Relaxed structures from a DFT study of Cu on Hf's site in HfZrO4 (P21)

They can include metastable forms and reference structures, such as a clean host or a free molecule. Learned potentials proposed many of the starting structures, and made any amorphous part.

A periodic cell (CuHf15O64Zr16, charge +1, net moment 2 μB), relaxed in HSE06 with forces of up to 0.19 eV/Å left:
96
Lattice="-0.0046 0 10.5321 10.0993 0 5.2652 -0.0023 10.1551 5.266" pbc="T T T"
Zr 1.113 2.605 2.429
O 2.851 3.254 3.317
O 0.2 1.278 3.798
O 5.27 1.263 3.846
O 0.185 6.379 3.853
O 0.185 3.832 4.029
O 2.826 0.754 4.421
O 2.85 5.816 4.536
O 7.909 0.732 4.555
Hf 3.856 2.543 5.061
Hf 1.191 0.006 5.427
Hf 1.175 5.088 5.436
Cu 1.021 9.794 5.651
O 7.23 3.239 5.979
O 2.2 3.286 5.96
O 2.127 8.224 5.973
O 4.855 1.242 6.41
O 4.872 6.325 6.448
O 9.915 1.25 6.487
O 4.865 3.777 6.689
O 7.172 0.7 7.21
O 2.173 5.766 7.201
O 7.226 5.8 7.167
O 2.206 0.742 7.252
Zr 6.226 2.522 7.726
Zr 1.164 2.568 7.732
Zr 6.264 7.592 7.708
Zr 1.196 7.575 7.772
Zr 8.914 0.033 8.056
Zr 3.873 5.049 8.051
Zr 8.912 5.111 8.06
Zr 4 10.124 8.092
O 7.913 3.276 8.59
O 7.949 8.315 8.598
O 2.877 8.378 8.597
O 2.859 3.229 8.678
O 0.038 1.396 8.952
O 4.976 1.245 9.124
O 5.226 6.338 9.089
O 0.164 6.365 9.137
O 5.249 3.806 9.329
O 0.19 3.856 9.333
O 5.256 8.884 9.295
O 0.185 8.912 9.351
O 7.85 0.791 9.778
O 2.839 5.846 9.797
O 7.915 5.816 9.807
Hf 8.921 2.555 10.343
Hf 3.875 7.587 10.339
Hf 3.889 2.636 10.441
Hf 8.927 7.615 10.363
Hf 6.216 0.002 10.688
O 2.555 0.801 10.678
Hf 1.161 5.119 10.707
Hf 6.245 5.086 10.689
Hf 6.267 10.151 10.685
O 7.249 3.286 11.238
O 7.249 8.344 11.235
O 2.213 3.4 11.301
O 2.255 8.414 11.271
O 9.942 1.271 11.649
O 4.891 1.287 11.75
O 4.87 6.341 11.712
O 9.909 6.336 11.751
O 4.879 3.817 11.938
O 9.903 3.812 11.929
O 4.905 8.851 11.908
O 9.891 8.833 11.996
O 2.327 0.747 12.11
O 7.236 0.742 12.435
O 7.227 5.796 12.445
O 2.182 5.888 12.449
Zr 6.263 2.555 12.998
Zr 6.274 7.59 13.005
Zr 1.19 7.659 13.035
Zr 3.922 10.067 13.177
Zr 8.932 0.029 13.317
Zr 3.837 5.082 13.313
Zr 8.919 5.081 13.338
O 7.899 3.311 13.9
O 2.867 8.421 13.921
O 7.942 8.351 13.872
O 5.201 6.345 14.357
O 5.203 3.808 14.582
O 5.257 8.882 14.558
O 0.171 8.957 14.669
O 7.88 5.852 15.079
Hf 8.961 2.497 15.608
Hf 3.882 7.598 15.606
Hf 8.917 7.629 15.633
Hf 6.233 5.037 15.951
O 7.248 8.39 16.506
O 9.904 6.376 17.018
O 9.9 3.831 17.198
O 4.861 8.87 17.181
O 9.957 8.902 17.239

A periodic cell (CuHf15O64Zr16, net moment 1 μB), relaxed in HSE06 with forces of up to 0.17 eV/Å left:
96
Lattice="-0.0046 0 10.5321 10.0993 0 5.2652 -0.0023 10.1551 5.266" pbc="T T T"
O 2.142 0.651 1.918
Zr 1.171 2.496 2.41
O 2.87 3.23 3.316
O 0.17 1.283 3.833
O 5.206 1.267 3.811
O 0.196 6.385 3.859
O 0.181 3.831 4.05
O 7.866 0.761 4.54
O 2.846 0.733 4.555
O 2.869 5.789 4.557
Hf 3.856 2.537 5.079
Hf 1.173 0.003 5.434
Hf 1.171 5.084 5.432
O 2.187 3.285 5.962
O 7.241 3.261 5.978
O 2.204 8.27 5.988
O 4.853 1.252 6.437
O 9.879 1.255 6.471
O 4.882 6.328 6.465
O 4.872 3.792 6.692
O 7.189 0.709 7.199
O 2.174 5.785 7.199
O 7.24 5.81 7.182
O 2.177 0.735 7.272
Zr 6.233 2.523 7.724
Zr 1.15 2.575 7.73
Zr 6.251 7.618 7.737
Zr 1.196 7.601 7.767
Zr 8.923 0.036 8.043
Zr 3.874 5.07 8.056
Zr 8.933 5.094 8.063
Zr 3.858 10.138 8.057
O 2.868 3.241 8.632
O 7.912 3.28 8.594
O 2.881 8.334 8.624
O 7.946 8.343 8.614
O 0.029 1.408 8.967
O 5.104 1.266 9.103
O 5.232 6.342 9.101
O 0.18 6.373 9.138
O 5.242 3.817 9.333
O 0.185 3.861 9.325
O 0.185 8.911 9.35
O 5.244 8.875 9.327
O 7.864 0.777 9.785
O 2.859 5.816 9.821
O 7.925 5.831 9.814
O 2.634 0.691 9.868
Hf 8.923 2.557 10.342
Hf 3.89 2.612 10.379
Hf 3.877 7.601 10.367
Hf 8.958 7.655 10.36
Hf 6.222 0.006 10.701
Hf 1.171 5.096 10.717
Hf 6.258 5.089 10.693
Hf 6.226 10.153 10.68
O 2.207 3.315 11.248
O 7.237 3.283 11.233
O 7.269 8.373 11.247
O 2.223 8.39 11.268
O 4.804 1.253 11.69
O 9.928 1.281 11.673
O 4.879 6.342 11.724
O 9.916 6.365 11.751
O 4.874 3.805 11.942
O 9.898 3.829 11.938
O 4.888 8.868 11.945
O 9.962 8.881 11.972
O 7.214 0.75 12.436
O 7.231 5.81 12.448
O 2.182 5.839 12.458
Zr 6.244 2.546 13.006
Zr 6.264 7.609 13
Zr 1.195 7.661 13.034
Zr 8.93 0.034 13.335
Zr 3.852 5.072 13.322
Zr 8.918 5.101 13.342
Zr 3.879 10.108 13.267
O 7.882 3.325 13.887
O 2.913 8.315 13.88
O 7.951 8.344 13.864
O 5.227 6.343 14.367
O 5.214 3.809 14.594
O 5.249 8.89 14.59
O 0.205 8.974 14.66
O 7.897 5.85 15.091
Hf 8.954 2.513 15.611
Hf 3.902 7.584 15.615
Hf 8.925 7.631 15.64
Hf 6.244 5.048 15.965
Cu 1.166 9.903 16.199
O 7.249 8.383 16.512
O 9.913 6.368 17.02
O 9.925 3.813 17.202
O 4.869 8.873 17.213
O 9.937 8.905 17.239

A periodic cell (CuHf15O64Zr16, charge -1, net moment 2 μB), relaxed in HSE06 with forces of up to 0.11 eV/Å left:
96
Lattice="-0.0046 0 10.5321 10.0993 0 5.2652 -0.0023 10.1551 5.266" pbc="T T T"
O 2.148 0.662 1.877
Zr 1.148 2.508 2.408
Zr 3.859 -0.001 2.776
O 2.865 3.228 3.317
O 5.214 1.269 3.839
O 0.191 1.286 3.859
O 0.197 6.387 3.869
O 0.178 3.834 4.055
O 2.854 0.728 4.534
O 7.87 0.746 4.557
O 2.881 5.779 4.566
Hf 3.851 2.537 5.085
Hf 1.168 0.016 5.426
Hf 6.208 0.009 5.441
Hf 1.177 5.093 5.443
O 2.178 3.284 5.959
O 7.232 3.26 5.98
O 2.203 8.231 5.969
O 4.834 1.274 6.468
O 4.885 6.34 6.465
O 9.803 1.334 6.554
O 4.866 3.807 6.694
O 2.154 0.723 7.183
O 7.174 0.701 7.21
O 2.169 5.79 7.205
O 7.232 5.804 7.192
Zr 6.218 2.532 7.738
Zr 1.149 2.55 7.741
Zr 6.251 7.621 7.738
Zr 1.174 7.628 7.755
Zr 8.942 0.043 8.023
Zr 3.866 5.066 8.077
Zr 8.925 5.109 8.082
O 2.863 3.24 8.61
O 7.907 3.285 8.606
O 2.88 8.334 8.608
O 7.964 8.333 8.611
O 0.033 1.397 8.999
O 5.181 1.258 9.118
O 5.232 6.343 9.106
O 0.177 6.376 9.135
O 5.207 3.793 9.345
O 0.181 3.86 9.332
O 0.184 8.91 9.316
O 5.244 8.884 9.316
O 2.808 0.653 9.849
O 7.894 0.759 9.797
O 2.854 5.819 9.827
O 7.918 5.834 9.834
Hf 8.922 2.555 10.349
Hf 3.814 2.486 10.37
Hf 3.876 7.615 10.364
Hf 8.981 7.68 10.364
Hf 6.228 0.011 10.699
Hf 1.16 5.105 10.718
Hf 6.231 5.068 10.693
O 2.18 3.299 11.237
O 7.238 3.275 11.238
O 2.191 8.359 11.238
O 7.265 8.372 11.238
O 4.856 1.263 11.738
O 9.912 1.288 11.69
O 4.867 6.343 11.723
O 9.907 6.373 11.757
O 9.904 3.83 11.947
O 4.863 8.882 11.942
O 9.988 8.92 11.923
O 4.867 3.799 11.956
O 7.227 0.737 12.445
O 2.168 5.819 12.466
O 7.216 5.8 12.452
Zr 6.229 2.545 13.006
Zr 6.244 7.627 12.983
Zr 1.181 7.666 13.017
Zr 8.938 0.037 13.343
Zr 3.849 5.063 13.319
Zr 8.906 5.097 13.344
Zr 3.814 10.143 13.355
O 7.948 8.328 13.85
O 7.88 3.319 13.888
O 2.916 8.29 13.863
O 5.234 6.339 14.367
O 5.21 3.808 14.604
O 5.269 8.88 14.581
O 0.259 8.97 14.616
O 7.903 5.84 15.103
Hf 8.946 2.514 15.629
Hf 3.929 7.591 15.6
Hf 8.922 7.644 15.626
Hf 6.239 5.05 15.97
Cu 1.343 9.905 16.085
O 7.242 8.368 16.508
O 9.908 6.39 17.023
O 9.922 3.856 17.21
O 4.868 8.877 17.203
O 9.92 8.916 17.211

A periodic cell (CuHf15O64Zr16, charge -2, net moment 1 μB), relaxed in HSE06 with forces of up to 0.14 eV/Å left:
96
Lattice="-0.0046 0 10.5321 10.0993 0 5.2652 -0.0023 10.1551 5.266" pbc="T T T"
O 2.162 0.703 1.883
Zr 1.157 2.509 2.405
Zr 3.84 0.013 2.77
O 2.878 3.218 3.311
O 5.216 1.27 3.834
O 0.209 1.286 3.87
O 0.208 6.388 3.879
O 0.183 3.839 4.055
O 2.869 0.719 4.549
O 7.87 0.749 4.558
O 2.908 5.718 4.571
Hf 3.853 2.535 5.081
Hf 1.173 0.022 5.42
Hf 6.213 0.003 5.442
Hf 1.189 5.091 5.453
O 2.166 3.248 5.942
O 7.233 3.261 5.975
O 2.235 8.014 6.01
O 4.837 1.274 6.466
O 4.881 6.328 6.479
O 9.731 1.394 6.614
O 4.87 3.801 6.692
O 2.15 0.712 7.186
O 7.16 0.681 7.216
O 7.231 5.8 7.194
O 2.123 5.666 7.261
Zr 6.233 2.526 7.735
Zr 1.16 2.555 7.737
Zr 1.193 7.625 7.712
Zr 6.247 7.625 7.74
Zr 8.953 0.036 8.015
Zr 3.827 0.003 8.101
Zr 3.867 5.056 8.082
Zr 8.931 5.115 8.087
O 2.882 3.228 8.599
O 7.914 3.289 8.605
O 2.881 8.343 8.617
O 7.951 8.333 8.609
O 0.019 1.417 8.988
O 5.223 1.266 9.118
O 5.238 6.347 9.114
O 0.181 6.381 9.144
O 5.217 3.798 9.343
O 0.192 3.865 9.332
O 0.186 8.918 9.308
O 5.248 8.885 9.314
O 2.853 0.7 9.809
O 7.91 0.752 9.8
O 2.87 5.822 9.839
O 7.926 5.834 9.834
Hf 8.932 2.554 10.349
Hf 3.817 2.478 10.357
Hf 3.876 7.625 10.365
Hf 9 7.705 10.367
Hf 6.234 0.009 10.69
Hf 1.165 5.123 10.718
Hf 6.244 5.073 10.695
O 2.191 3.315 11.231
O 7.245 3.271 11.233
O 2.186 8.356 11.241
O 7.262 8.366 11.235
O 4.868 1.263 11.732
O 9.913 1.287 11.693
O 4.871 6.343 11.725
O 9.896 6.364 11.755
O 9.9 3.824 11.944
O 4.861 8.878 11.936
O 9.976 8.919 11.919
O 4.884 3.8 11.96
O 7.23 0.733 12.445
O 2.171 5.824 12.475
O 7.22 5.798 12.455
Zr 6.239 2.543 13.006
Zr 6.244 7.63 12.985
Zr 1.172 7.684 13.021
Zr 8.943 0.031 13.341
Zr 3.852 5.055 13.316
Zr 8.918 5.105 13.343
O 7.882 3.329 13.887
O 2.916 8.293 13.868
O 7.943 8.32 13.856
O 5.244 6.329 14.364
O 5.221 3.8 14.603
O 5.269 8.884 14.577
O 0.242 8.962 14.565
O 7.912 5.834 15.108
Hf 8.947 2.52 15.629
Hf 3.904 7.568 15.613
Hf 8.928 7.65 15.617
Hf 6.241 5.051 15.968
Cu 1.362 9.97 16.03
O 7.241 8.363 16.508
O 9.907 6.404 17.032
O 9.938 3.882 17.206
O 4.867 8.882 17.205
O 9.912 8.924 17.187

A periodic cell (CuHf15O64Zr16, charge -3), relaxed in HSE06 with forces of up to 0.16 eV/Å left:
96
Lattice="-0.0046 0 10.5321 10.0993 0 5.2652 -0.0023 10.1551 5.266" pbc="T T T"
O 2.237 0.835 2
Zr 1.162 2.521 2.413
Zr 3.851 0.032 2.786
O 2.876 3.256 3.342
O 5.229 1.288 3.844
O 0.224 1.285 3.882
O 0.203 6.351 3.88
O 0.172 3.828 4.071
O 2.895 0.718 4.597
O 7.87 0.737 4.568
O 2.909 5.71 4.575
Hf 3.857 2.549 5.087
Hf 1.166 0.021 5.412
Hf 1.183 5.083 5.46
O 2.127 7.909 5.948
O 2.171 3.242 5.956
O 7.24 3.263 5.967
O 4.839 1.286 6.482
O 4.858 6.334 6.47
O 9.735 1.394 6.64
O 4.871 3.811 6.688
O 2.141 0.695 7.181
O 7.161 0.675 7.206
O 7.213 5.794 7.2
O 2.11 5.671 7.263
Zr 6.245 2.537 7.724
Zr 1.131 7.625 7.705
Zr 6.215 7.634 7.736
Zr 1.172 2.533 7.76
Zr 8.963 0.03 8.002
Zr 3.846 0.035 8.1
Zr 3.855 5.083 8.071
Zr 8.923 5.105 8.087
O 2.884 3.29 8.593
O 7.924 3.274 8.602
O 7.868 8.345 8.623
O 2.846 8.362 8.584
O 0.004 1.405 8.983
O 5.29 1.292 9.12
O 0.154 6.38 9.135
O 5.219 6.367 9.114
O 5.235 3.832 9.331
O 0.193 3.856 9.346
O 0.168 8.918 9.299
O 5.215 8.896 9.318
O 2.899 0.887 9.699
O 7.925 0.743 9.812
O 2.853 5.842 9.834
O 7.909 5.827 9.827
Hf 3.85 2.546 10.347
Hf 8.94 2.539 10.36
Hf 3.849 7.64 10.357
Hf 8.988 7.691 10.364
Hf 6.236 0.018 10.685
Hf 1.156 5.13 10.726
Hf 6.236 5.095 10.703
Hf 6.202 10.152 10.707
O 7.252 3.287 11.23
O 2.214 3.359 11.245
O 2.152 8.347 11.221
O 7.215 8.343 11.224
O 4.874 1.282 11.717
O 9.919 1.28 11.698
O 9.87 6.31 11.746
O 4.849 6.358 11.719
O 4.84 8.891 11.925
O 4.897 3.82 11.968
O 9.91 3.796 11.965
O 9.817 8.806 11.988
O 7.219 0.734 12.441
O 2.155 5.822 12.479
O 7.205 5.801 12.468
Zr 6.242 2.547 13.001
Zr 6.22 7.644 12.979
Zr 1.134 7.69 13.02
Zr 8.944 0.009 13.346
Zr 3.837 5.067 13.318
Zr 8.909 5.083 13.342
O 2.904 8.291 13.84
O 7.887 3.312 13.885
O 7.88 8.329 13.892
O 5.226 6.351 14.369
O 0.131 8.867 14.459
O 5.23 3.814 14.6
O 5.231 8.913 14.575
O 7.902 5.823 15.11
Hf 8.964 2.492 15.639
Hf 3.877 7.575 15.598
Hf 8.904 7.657 15.61
Hf 6.232 5.059 15.969
Cu 1.997 9.792 16.099
O 7.211 8.353 16.506
O 9.884 6.405 17.032
O 9.876 8.925 17.146
O 9.932 3.885 17.203
O 4.835 8.887 17.196

A periodic cell (CuHf15O64Zr16, charge +3, net moment 2 μB), relaxed in DD-RSH-CAM:
96
Lattice="-0.0046 0 10.5321 10.0993 0 5.2652 -0.0023 10.1551 5.266" pbc="T T T"
O 2.207 0.835 2.349
Zr 1.134 2.622 2.555
O 2.797 3.387 3.445
O 5.229 1.255 3.843
O 0.161 6.351 3.819
O 0.114 1.287 3.886
O 0.152 3.827 4.087
O 2.818 0.767 4.519
O 7.92 0.731 4.557
Hf 3.869 2.538 5.11
Hf 1.194 5.087 5.436
O 7.231 3.254 6.014
O 2.236 3.356 6.072
O 4.866 1.234 6.435
O 4.906 6.293 6.409
O 9.893 1.283 6.519
O 4.879 3.764 6.722
O 7.268 5.818 7.144
O 2.235 5.982 7.101
O 7.209 0.706 7.2
O 2.2 0.752 7.23
Zr 1.174 2.539 7.746
Zr 6.256 7.552 7.721
Zr 6.214 2.491 7.766
Zr 1.095 7.553 7.875
Zr 3.839 5.05 8.023
Zr 3.971 10.079 8.048
Zr 8.892 0.008 8.107
Zr 8.903 5.068 8.053
O 2.839 8.334 8.482
O 7.881 3.283 8.635
O 7.9 8.339 8.598
O 2.823 3.235 8.705
O 5.18 6.311 9.045
O 5.04 1.25 9.109
O 0.149 6.311 9.114
O 0.142 1.214 9.165
O 0.157 3.778 9.331
O 5.207 8.859 9.323
O 5.209 3.804 9.351
O 0.165 8.879 9.369
O 7.839 0.778 9.791
O 2.799 5.824 9.758
O 7.87 5.829 9.78
O 2.86 0.394 10.041
Hf 8.889 7.545 10.336
Hf 3.863 7.562 10.324
Hf 8.896 2.544 10.379
Hf 3.907 2.617 10.433
Cu 0.245 0.013 10.585
Hf 1.178 5.023 10.704
Hf 6.227 5.059 10.685
Hf 1.158 10.144 10.727
Hf 6.238 10.143 10.681
O 2.246 8.402 11.235
O 7.291 8.379 11.243
O 2.198 3.255 11.322
O 7.228 3.29 11.278
O 4.835 1.245 11.732
O 4.883 6.337 11.68
O 9.937 6.372 11.739
O 9.908 1.267 11.764
O 4.912 8.85 11.919
O 10.065 8.926 11.895
O 4.849 3.796 11.961
O 9.929 3.816 11.959
O 7.206 0.742 12.439
O 2.2 5.818 12.406
O 7.247 5.815 12.415
Zr 6.217 2.53 13.014
Zr 1.219 7.583 12.989
Zr 6.296 7.607 12.952
Zr 3.892 10.059 13.199
Zr 8.879 5.043 13.319
Zr 3.839 5.076 13.33
O 7.981 8.324 13.849
O 7.876 3.28 13.909
O 2.902 8.305 13.874
O 5.224 6.352 14.338
O 5.303 8.877 14.531
O 5.197 3.804 14.601
O 0.139 8.867 14.626
O 7.883 5.813 15.064
O 2.816 5.927 15.055
Hf 4.031 7.556 15.52
Hf 8.883 2.557 15.634
Hf 8.9 7.574 15.659
Hf 6.252 5.01 15.969
Hf 6.221 10.137 15.963
O 2.885 9.598 16.17
O 7.282 8.398 16.51
O 9.949 6.33 16.98
O 9.896 3.8 17.223
O 4.932 8.81 17.195
O 9.96 8.868 17.249
Zr 8.862 10.117 18.544

A periodic cell (CuHf15O64Zr16, charge +2, net moment 1 μB), relaxed in DD-RSH-CAM with forces of up to 0.15 eV/Å left:
96
Lattice="-0.0046 0 10.5321 10.0993 0 5.2652 -0.0023 10.1551 5.266" pbc="T T T"
Zr 1.237 2.63 2.544
O 2.847 3.372 3.401
O 0.138 1.277 3.727
O 5.243 1.264 3.832
O 0.166 6.338 3.821
O 0.187 3.813 4.062
O 2.783 0.833 4.399
O 7.896 0.759 4.52
Hf 3.882 2.549 5.099
Hf 1.202 5.082 5.433
Cu 1.074 9.807 5.649
O 2.232 3.318 5.999
O 7.234 3.256 5.993
O 2.163 8.249 6.005
O 4.868 1.233 6.399
O 4.899 6.333 6.443
O 9.804 1.222 6.461
O 4.878 3.774 6.712
O 7.166 0.691 7.208
O 2.22 0.767 7.225
O 2.197 5.796 7.193
O 7.269 5.829 7.151
Zr 6.218 2.503 7.743
Zr 1.178 2.553 7.725
Zr 6.277 7.575 7.704
Zr 1.21 7.596 7.75
Zr 8.918 5.055 8.046
Zr 3.865 5.039 8.054
Zr 3.991 10.12 8.089
O 7.88 3.293 8.614
O 7.997 8.347 8.621
O 2.857 8.42 8.63
O 2.821 3.254 8.719
O 0.049 1.349 8.957
O 4.931 1.241 9.098
O 5.217 6.33 9.072
O 0.159 6.367 9.096
O 0.17 3.845 9.33
O 5.229 3.79 9.346
O 0.159 8.903 9.347
O 5.264 8.876 9.303
O 7.809 0.806 9.775
O 7.891 5.813 9.781
O 2.836 5.863 9.782
Hf 8.905 2.544 10.336
Hf 3.892 7.582 10.331
Hf 8.866 7.537 10.409
Hf 3.883 2.616 10.461
Hf 1.204 5.067 10.673
Hf 6.244 5.06 10.684
Hf 1.203 10.136 10.672
Hf 6.273 10.149 10.677
O 2.525 0.873 10.819
O 7.243 8.355 11.247
O 7.259 3.304 11.255
O 2.286 8.438 11.272
O 2.252 3.437 11.359
O 9.952 1.251 11.618
O 4.935 1.281 11.727
O 4.891 6.332 11.704
O 9.942 6.339 11.735
O 9.921 3.804 11.943
O 4.908 8.843 11.912
O 9.869 8.889 11.941
O 4.887 3.808 11.96
O 2.404 0.941 12.253
O 7.255 0.765 12.414
O 7.269 5.84 12.408
O 2.226 5.896 12.413
Zr 6.247 2.543 12.987
Zr 1.216 7.588 12.982
Zr 6.256 7.58 13.001
Zr 8.915 0.051 13.245
Zr 3.905 10.051 13.159
Zr 3.872 5.106 13.318
Zr 8.933 5.088 13.316
Zr 8.85 10.12 13.372
O 7.883 3.328 13.885
O 7.906 8.338 13.91
O 2.794 8.466 13.942
O 5.207 6.345 14.348
O 0.059 8.833 14.536
O 5.213 3.808 14.597
O 5.218 8.876 14.565
O 2.838 5.867 15.049
O 7.881 5.835 15.062
Hf 8.893 2.542 15.532
Hf 3.858 7.602 15.627
Hf 8.926 7.581 15.642
Hf 6.2 10.128 15.946
Hf 6.241 5.04 15.957
O 7.275 8.402 16.531
O 9.935 6.283 16.978
O 9.911 3.675 17.232
O 4.887 8.867 17.21
O 9.971 8.86 17.221

A periodic cell (CuHf15O64Zr16, charge +1, net moment 2 μB), relaxed in DD-RSH-CAM with forces of up to 0.30 eV/Å left:
96
Lattice="-0.0046 0 10.5321 10.0993 0 5.2652 -0.0023 10.1551 5.266" pbc="T T T"
Zr 1.117 2.591 2.431
O 2.829 3.277 3.332
O 0.173 1.273 3.771
O 5.252 1.254 3.824
O 0.167 6.38 3.833
O 0.171 3.824 4.04
O 2.809 0.769 4.41
O 7.889 0.752 4.535
O 2.827 5.841 4.52
Hf 3.85 2.53 5.061
Hf 1.178 5.074 5.43
Cu 1.018 9.785 5.677
O 2.219 3.304 5.974
O 7.245 3.255 5.991
O 2.149 8.271 5.995
O 4.869 1.232 6.394
O 9.939 1.223 6.449
O 4.886 6.318 6.428
O 4.88 3.77 6.708
O 7.194 0.721 7.191
O 2.224 0.762 7.24
O 2.191 5.779 7.185
O 7.246 5.819 7.151
Zr 6.23 2.512 7.729
Zr 1.168 2.558 7.728
Zr 6.27 7.579 7.713
Zr 1.213 7.558 7.771
Zr 3.869 5.036 8.049
Zr 8.905 0.017 8.051
Zr 8.908 5.1 8.056
Zr 3.992 10.108 8.087
O 7.892 3.299 8.603
O 7.931 8.339 8.615
O 2.863 8.391 8.615
O 2.843 3.244 8.692
O 0.014 1.402 8.925
O 4.957 1.245 9.099
O 5.21 6.331 9.068
O 0.148 6.358 9.117
O 5.234 3.802 9.346
O 0.172 3.852 9.347
O 5.239 8.877 9.311
O 0.17 8.905 9.373
O 7.83 0.806 9.761
O 7.898 5.836 9.788
O 2.82 5.862 9.78
Hf 8.915 2.542 10.342
Hf 3.873 7.575 10.344
Hf 3.889 2.625 10.446
Hf 8.926 7.609 10.367
O 2.52 0.81 10.692
Hf 1.164 5.107 10.702
Hf 6.254 5.073 10.685
Hf 1.194 10.146 10.688
Hf 6.272 10.139 10.681
O 7.264 3.301 11.252
O 2.23 3.413 11.316
O 2.279 8.436 11.288
O 7.273 8.365 11.255
O 9.96 1.266 11.628
O 4.902 1.273 11.73
O 4.888 6.329 11.691
O 9.929 6.331 11.731
O 9.917 3.807 11.943
O 4.925 8.84 11.925
O 4.889 3.803 11.953
O 9.919 8.829 12.019
O 2.323 0.755 12.13
O 7.258 0.763 12.421
O 7.249 5.816 12.428
O 2.204 5.907 12.432
Zr 6.267 2.541 12.999
Zr 1.2 7.648 13.041
Zr 6.277 7.577 13.012
Zr 3.921 10.054 13.166
Zr 8.927 0.017 13.316
Zr 3.831 5.071 13.31
Zr 8.917 5.07 13.333
O 7.878 3.331 13.91
O 2.853 8.438 13.929
O 7.921 8.37 13.888
O 5.181 6.339 14.333
O 5.187 3.801 14.598
O 5.241 8.877 14.575
O 0.164 8.972 14.71
O 7.861 5.87 15.059
Hf 8.955 2.486 15.606
Hf 3.868 7.594 15.613
Hf 8.914 7.615 15.635
Hf 6.237 5.028 15.947
Hf 6.221 10.141 15.954
O 7.269 8.405 16.524
O 9.919 6.367 17.001
O 9.916 3.818 17.217
O 4.883 8.861 17.203
O 9.979 8.895 17.267

A periodic cell (CuHf15O64Zr16, net moment 1 μB), relaxed in DD-RSH-CAM with forces of up to 0.16 eV/Å left:
96
Lattice="-0.0046 0 10.5321 10.0993 0 5.2652 -0.0023 10.1551 5.266" pbc="T T T"
O 2.163 0.654 1.903
Zr 1.186 2.481 2.406
O 2.85 3.251 3.323
O 0.136 1.28 3.786
O 5.192 1.264 3.792
O 0.177 6.388 3.842
O 0.161 3.832 4.065
O 2.828 0.749 4.541
O 7.85 0.778 4.522
O 2.849 5.811 4.543
Hf 3.854 2.523 5.072
Hf 1.171 5.069 5.428
O 2.203 3.296 5.967
O 7.254 3.28 5.983
O 2.227 8.324 6.002
O 4.874 1.249 6.42
O 9.946 1.209 6.394
O 4.89 6.328 6.452
O 4.884 3.789 6.704
O 7.227 0.746 7.175
O 2.194 5.799 7.188
O 7.253 5.824 7.167
O 2.196 0.746 7.255
Zr 6.235 2.52 7.722
Zr 1.159 2.565 7.72
Zr 6.262 7.603 7.744
Zr 1.213 7.581 7.768
Zr 8.914 0.011 8.039
Zr 3.858 10.127 8.049
Zr 3.875 5.06 8.054
Zr 8.928 5.083 8.06
O 2.853 3.255 8.64
O 7.892 3.301 8.606
O 2.869 8.337 8.638
O 7.932 8.36 8.633
O 5.082 1.268 9.078
O 5.218 6.341 9.088
O 0.165 6.368 9.12
O 5.228 3.817 9.342
O 0.17 3.86 9.341
O 5.224 8.875 9.347
O 0.167 8.904 9.373
O 7.846 0.788 9.772
O 2.844 5.825 9.808
O 7.91 5.849 9.8
O 2.607 0.697 9.899
Hf 8.914 2.541 10.338
Hf 3.889 2.602 10.381
Hf 3.875 7.589 10.37
Hf 8.955 7.652 10.369
Hf 1.175 5.082 10.715
Hf 6.263 5.08 10.689
Hf 1.18 10.141 10.7
Hf 6.237 10.143 10.681
O 7.25 3.296 11.243
O 2.218 3.321 11.258
O 2.237 8.396 11.279
O 7.286 8.392 11.269
O 9.95 1.271 11.639
O 4.822 1.244 11.675
O 4.894 6.337 11.713
O 9.936 6.356 11.732
O 4.882 3.798 11.951
O 9.913 3.822 11.952
O 4.906 8.867 11.97
O 9.981 8.867 12.012
O 7.235 0.771 12.424
O 2.196 5.849 12.448
O 7.25 5.83 12.433
Zr 6.247 2.539 13.007
Zr 1.202 7.642 13.041
Zr 6.262 7.597 13.011
Zr 8.924 0.021 13.333
Zr 3.851 5.066 13.323
Zr 8.917 5.089 13.337
Zr 3.876 10.092 13.264
O 7.863 3.345 13.895
O 2.897 8.325 13.882
O 7.921 8.367 13.89
O 10.093 1.425 14.184
O 5.212 6.338 14.35
O 5.198 3.807 14.606
O 5.222 8.89 14.617
O 0.192 8.999 14.717
O 7.882 5.866 15.071
Hf 8.948 2.5 15.607
Hf 3.877 7.585 15.628
Hf 8.921 7.617 15.646
Hf 6.243 5.045 15.96
Hf 6.229 10.145 15.968
Cu 1.143 9.909 16.249
O 7.271 8.399 16.533
O 9.925 6.351 17.005
O 9.932 3.787 17.221
O 4.899 8.867 17.244
O 9.959 8.893 17.273
